Calculated properties

With r2SCAN+SOC, we obtain for a neutral Si monovacancy (10-fold site) in orthorhombic TiTaNi2Si2 (Amm2, orthorhombic) (24 atoms/cell) a N(E) within ~0.4 eV of E_F of 0.607 states/eV per atom. With DFT-LDA, we obtain for a neutral Fe antisite on the Co site (next to 2 Co, 2 Fe, 2 Mn and 6 Ni) in monoclinic MnFe2Co3Ni6 (P2/m, monoclinic) (24 atoms/cell) a N(E) within ~0.4 eV of E_F of 1.168 states/eV per atom, a near-E_F spin polarization of -3.03 %, a total spin magnetic moment of the cell of 30.18 Bohr magnetons and a max. atomic spin moment m_s of 2.604 Bohr magnetons. Calculations on a Ga atom occupying a Zn lattice site in tetragonal LaPt2Zn2 (I4/mmm, tetragonal) (dopant: Ga, 25%) with r2SCAN+D3(BJ)-ATM yield a N(E) within ~0.4 eV of E_F of 0.469 states/eV per atom. With r2SCAN meta-GGA, we obtain for a Cl atom occupying a S lattice site in rhombohedral RhBiS2 (R-3m, rhombohedral) (substituted fraction x = 1/14) a N(E) within ~0.4 eV of E_F of 0.212 states/eV per atom. With mBEEF, we obtain for a neutral V-on-Ru antisite (14-fold site) in V2MoRu3 (P4/mmm) (24-atom cell) a N(E) within ~0.4 eV of E_F of 0.796 states/eV per atom. Calculations on tetragonal VMoNi12InGa (I4mm, tetragonal) with r2SCAN meta-GGA yield a N(E) within ~0.4 eV of E_F of 0.737 states/eV per atom and a mixing energy relative to VMoNi12In2 and VMoNi12Ga2 in the I4/mmm structure of 8.311 meV atom⁻¹. With HSE06 hybrid DFT, we obtain for YRuZn2 (I4/mmm) a N(E) within ~0.4 eV of E_F of 0.281 states/eV per atom. With r2SCAN meta-GGA, we obtain for a B atom occupying a N lattice site (site 1 of 2) in beta-Cr2N (dopant: B, 16.7%) a N(E) within ~0.4 eV of E_F of 1.053 states/eV per atom. With SG4, we obtain for an In atom occupying a Zn lattice site (next to 9 Ni and 3 Zn) in hexagonal Ni3Zn4 (P6_3/m, hexagonal) (substituted fraction x = 1/16) a N(E) within ~0.4 eV of E_F of 0.528 states/eV per atom. With HSE06 hybrid DFT, we obtain for tetragonal Pd9AuSn2 (P4/mmm, tetragonal) a N(E) within ~0.4 eV of E_F of 0.501 states/eV per atom. Calculations on the neutral N interstitial in cubic Ta3Ru (Pm-3n, cubic) (32 atoms/cell) with BLYP yield a N(E) within ~0.4 eV of E_F of 0.643 states/eV per atom. With DFT (PBEsol), we obtain for a neutral Si monovacancy (site 3 of 3) in tetragonal Ca2Pt3NiSi4 (P-4m2, tetragonal) (30 atoms/cell) a N(E) within ~0.4 eV of E_F of 0.468 states/eV per atom. With DFT (PBEsol), we obtain for a neutral Ir self-interstitial in hexagonal La7Ir3 (P6_3mc, hexagonal) (40 atoms/cell) a N(E) within ~0.4 eV of E_F of 0.992 states/eV per atom. With HSE06 hybrid DFT, we obtain for Au3In3S3TeSe2 (Cm) (remark: doubtful: this method may have relaxed the cell to another structure than the given one) a N(E) within ~0.4 eV of E_F of 0.153 states/eV per atom and a mixing energy relative to AuInSTe and AuInSSe in the R3m structure of -1.819 meV atom⁻¹. With rev-vdW-DF2, we obtain for a Ta atom occupying a Mo lattice site in γ-MoC (P-6m2, hexagonal) (substituted fraction x = 1/18) a N(E) within ~0.4 eV of E_F of 0.261 states/eV per atom. With OFR2, we obtain for hexagonal TiO (P-62m, hexagonal) a N(E) within ~0.4 eV of E_F of 0.206 states/eV per atom. With DFT (PBEsol), we obtain for orthorhombic TiTe (Pnma, orthorhombic) a N(E) within ~0.4 eV of E_F of 0.734 states/eV per atom. Calculations on a Na atom occupying a Ge lattice site in tetragonal Hf3Ge2 (P4/mbm, tetragonal) (substituted fraction x = 1/12) with r2SCAN meta-GGA yield a N(E) within ~0.4 eV of E_F of 0.651 states/eV per atom. With HISS, we obtain for a Zn atom occupying an Al lattice site (13-fold site) in trigonal IrAl2 (P31m, trigonal) (substituted fraction x = 1/36) a N(E) within ~0.4 eV of E_F of 0.194 states/eV per atom. With HSE06 hybrid DFT, we obtain for a neutral Ca-on-Zn antisite in SrCaZn2Si2 (P-3m1) (24-atom cell) (remark: doubtful: the average over energy may be far from the value at the Fermi level itself, and can even change the other way) a N(E) within ~0.4 eV of E_F of 0.176 states/eV per atom. With r2SCAN+SOC, we obtain for a Nb atom occupying a Hf lattice site (next to 3 S and 3 Se) in trigonal Hf4S4SeTe3 (P3m1, trigonal) (substituted fraction x = 1/12) a N(E) within ~0.4 eV of E_F of 0.327 states/eV per atom. Calculations on cubic NbRh3 (Pm-3m, cubic) with DFT-LDA yield a N(E) within ~0.4 eV of E_F of 0.596 states/eV per atom. Calculations on Ti substituting for Ca (20-fold site) in CaNi2Ga (C2/m) (1 in 9) with r2SCAN meta-GGA yield a N(E) within ~0.4 eV of E_F of 0.549 states/eV per atom, a near-E_F spin polarization of 5.34 %, a total spin magnetic moment of the cell of 1.502 Bohr magnetons and a max. atomic spin moment m_s of 1.298 Bohr magnetons. Calculations on tetragonal MgLaRu2Ge2 (P4mm, tetragonal) with r2SCAN+rVV10 yield a N(E) within ~0.4 eV of E_F of 0.390 states/eV per atom. Calculations on Al substituting for Bi in Nb3Bi (Pm-3n) (1 in 8) with DFT (PBEsol) yield a N(E) within ~0.4 eV of E_F of 0.912 states/eV per atom. With DFT-LDA, we obtain for a neutral Sb monovacancy (site 3 of 7) in monoclinic Ti4GeSb7 (Pm, monoclinic) (24 atoms/cell) a N(E) within ~0.4 eV of E_F of 0.569 states/eV per atom. Calculations on W2B (I4/mcm) with DFT-LDA yield a N(E) within ~0.4 eV of E_F of 0.553 states/eV per atom. With DFT (PBEsol), we obtain for Ni substituting for Mn (next to 8 Al and 4 Mn) in Mn5Al8 (R3m) (1 in 10) a N(E) within ~0.4 eV of E_F of 0.652 states/eV per atom and a near-E_F spin polarization of -0.99 %. Calculations on a neutral O self-interstitial in trigonal Zr2O (P-3m1, trigonal) (27 atoms/cell) with r2SCAN-L yield a N(E) within ~0.4 eV of E_F of 0.380 states/eV per atom. With HSE06 hybrid DFT, we obtain for a Ge atom occupying an In lattice site in tetragonal Ca2Au3InAl4 (P-4m2, tetragonal) (substituted fraction x = 1/4) a N(E) within ~0.4 eV of E_F of 0.327 states/eV per atom. Calculations on cubic HfMn (Fd-3m, cubic) with r2SCAN+rVV10 (remark: doubtful: the cells may be in different spin or electronic states, so their differences needn't come from the stated change) yield a N(E) within ~0.4 eV of E_F of 1.100 states/eV per atom. With HSE06 hybrid DFT, we obtain for a P atom occupying a N lattice site in triclinic K2N2F (P-1, triclinic) (substituted fraction x = 1/14) a N(E) within ~0.4 eV of E_F of 0.232 states/eV per atom.